DFT results

Crystal & Symmetry & Case & experiment & Functional & Remark & Result \\
\hline
AsKLi$_{2}$ & #166 & - & - & HSE06 & - & unit cell dimension a 4.420 Å; lattice parameter c 16.82 Å; density 2.240 g cm⁻³; average nearest-neighbor distance ⟨d$_{NN}$⟩ 2.717 Å; smallest interatomic separation 2.574 Å \\
Ga2Al3As4Sb & Imm2 & (010) surface, 8.2 Å film & - & HSE06 & - & average nearest-neighbor distance ⟨d$_{NN}$⟩ 2.461 Å; film thickness (nucleus to nucleus) 7.096 Å; smallest interatomic separation 2.425 Å \\
O$_{8}$Pd$_{3}$Sb & #166 & - & - & r2SCAN & - & unit cell dimension a 6.105 Å; lattice parameter c 15.14 Å \\
Al$_{4}$Co$_{2}$Pt & #12 & - & - & r2SCAN & - & unit cell dimension a 7.068 Å; b 4.079 Å; lattice parameter c 6.923 Å; density 7.447 g cm⁻³; average nearest-neighbor distance ⟨d$_{NN}$⟩ 2.425 Å; average distance from Pt to its 11 nearest neighbors 2.646 Å \\
AuPt$_{2}$Sc$_{3}$ & #123 & - & - & TM & - & mean density of states in a window of roughly ±0.4 eV centred on E$_{F}$ 0.651 states/eV per atom \\
CrMnNbW & #216 & neutral W-site vacancy, 32-atom host supercell & - & WC & - & mean density of states in a window of roughly ±0.4 eV centred on E$_{F}$ 0.781 states/eV per atom; spin polarization ratio near the Fermi energy -8.89 %; total magnetic moment per cell 2.584 μ_B; maximum local spin moment 0.271 μ_B \\
ZrS3 & P21/m & Bi substituting for Zr, 1 in 8 & undoped ZrS3 (ZrSe3 type, P21/m): optical gap = 2.2 eV (optical absorption) & HSE06+D3(BJ) & - & calculated maximum bandgap in the neighbourhood of the Fermi energy 1.241 eV; calculated E$_{LUMO}$ − E$_{HOMO}$ 0.303 eV; total magnetic moment per cell 1 μ_B; maximum local spin moment 0.144 μ_B \\
Ga$_{3}$Sb$_{3}$Sc$_{10}$ & #189 & neutral Ga-on-Sb antisite, 32-atom cell, chemical potentials of the pure elements & - & r2SCAN+SOC & doubtful: it includes the strain energy of another functional's geometry & formation energy E$_{f}$ 0.9 eV \\
PtSiY$_{2}$ & - & (001)-oriented slab, ~7 Å thick, indexed on the ordered crystal's axes, outermost Y replaced by Sc & - & r2SCAN & - & vacuum work function 3.1 eV \\
AmI$_{2}$ & #14 & - & - & r2SCAN+SOC & - & net magnetic moment μ 2.3 μ_B/atom \\
F$_{5}$Fr$_{2}$OV & #107 & (100) surface plane, 12.7 Å thick layer & - & r2SCAN+rVV10 & doubtful: it includes the strain energy of another functional's geometry & surface formation energy 0.2 J/m² \\
Pt$_{2}$TiV$_{5}$ & #115 & - & - & r2SCAN+rVV10 & - & formation energy from the elements -0.5 eV per atom \\
Ni$_{6}$SeSnTe & #107 & - & - & HSEsol & - & calculated energy band gap 0.0 eV \\
PtTe & R-3m & Be substituting for Pt, 1 in 14 & - & TM & doubtful: it includes the strain energy of another functional's geometry & energy of substitution 1.2 eV \\
GeSi$_{2}$ & #69 & neutral Ge-site vacancy (next to 4 Si), 60-atom host supercell & - & HSE06 & - & calculated E$_{LUMO}$ − E$_{HOMO}$ 0.000 eV \\
CSi$_{3}$ & #63 & neutral interstitial O atom, 32-atom host supercell & - & LDA & - & mean density of states in a window of roughly ±0.4 eV centred on E$_{F}$ 0.107 states/eV per atom \\
CdI$_{2}$ & #164 & Cl on the I site (site 2 of 5), site fraction 1/30 & - & rVV10 & - & energy of substitution -0.4 eV \\
MnNi$_{3}$Se$_{4}$ & #215 & As on the Se site, site fraction 1/16 & - & PBEsol & - & energy of substitution 0.7 eV \\
PdNi3GeSi3 & R3 & Li substituting for Pd, 1 in 4 & - & HSE06 & - & mean density of states in a window of roughly ±0.4 eV centred on E$_{F}$ 0.285 states/eV per atom \\
Ta5Si3N & P63/mcm & neutral Ta vacancy (17-fold site), 36-atom cell & - & r2SCAN & - & maximum host-atom displacement 0.114 Å \\
Ge$_{2}$LaNiRu & #119 & neutral Ge-on-Ni antisite, 25-atom host supercell & - & r2SCAN+rVV10 & - & mean density of states in a window of roughly ±0.4 eV centred on E$_{F}$ 0.624 states/eV per atom \\
Pt5Pd7 & Cm & Ni substituting for Pd (site 4 of 7), 1 in 21 & - & PET-OMat-S (machine-learned potential) & - & energy of substitution 0.0 eV \\
Ca$_{2}$GaPt$_{4}$Zn$_{3}$ & #115 & neutral Ca-site vacancy, 30-atom cell, chemical potentials of the pure elements & - & HSE06 & doubtful: it includes the strain energy of another functional's geometry & formation energy E$_{f}$ 3.6 eV \\
Ti3Au4Al & I4/mmm & (100) surface, 4.4 Å film & - & PBEsol+SOC & - & net magnetic moment μ 0.4 μ_B/atom \\
AsGaInSb & #31 & Al on the Ga site, site fraction 1/8 & - & HSE06 & - & energy of substitution -0.3 eV \\
ordered Mg$_{0.75}$Zn$_{0.25}$O & #44 & (100) surface plane, 7.0 Å thick layer & - & HSE06 & - & surface formation energy 1.2 J/m² \\
CoCu$_{3}$Ti$_{4}$ & #107 & (100) surface plane, 8.6 Å thick layer & - & r2SCAN & - & average nearest-neighbor distance ⟨d$_{NN}$⟩ 2.437 Å; film thickness (nucleus to nucleus) 6.507 Å; smallest interatomic separation 2.190 Å \\
BeMg$_{5}$NiO$_{8}$ & #71 & - & - & r2SCAN & doubtful & hole eff. mass (directional harmonic avg.) 2.632 m_e \\
GeO$_{10}$Sc$_{4}$Si & #119 & - & - & r2SCAN & - & hole eff. mass (directional harmonic avg.) 1.988 m_e; polycrystalline shear modulus in the Voigt-Reuss-Hill approximation 87.52 GPa; isotropic Young's modulus in the Voigt–Reuss–Hill (VRH) scheme 224.2 GPa; formation energy referenced to the I41/amd phases of Sc$_{2}$SiO$_{5}$ and Sc$_{2}$GeO$_{5}$ 3.361 meV per atom; Poisson's ratio (Voigt–Reuss–Hill average) 0.281; longitudinal wave velocity of the polycrystalline aggregate 8.988 km/s \\
OSc$_{6}$Sn$_{2}$ & #164 & (0001) surface plane, 20.4 Å thick layer & - & r2SCAN & - & average nearest-neighbor distance ⟨d$_{NN}$⟩ 2.426 Å; film thickness (nucleus to nucleus) 18.16 Å; smallest interatomic separation 2.208 Å \\
HfSe$_{8}$TaZr$_{2}$ & #10 & - & - & HSE06 & - & mean density of states in a window of roughly ±0.4 eV centred on E$_{F}$ 0.244 states/eV per atom \\
LaRhSn$_{2}$ & #63 & (100) surface plane, 9.0 Å thick layer & - & r2SCAN & - & average nearest-neighbor distance ⟨d$_{NN}$⟩ 2.742 Å; film thickness (nucleus to nucleus) 7.482 Å; smallest interatomic separation 2.564 Å \\